First-principles data

compound & space group & functional & magnetic Curie temperature [K] & mean-field ordering temperature [K] & Curie-Weiss temperature θ$_{CW}$ [K] & width of the magnon spectrum [meV] \\
\hline
PtCrO$_{4}$ & No. 109 & DFT-r2SCAN & 316 & 431 & 431 & 185 \\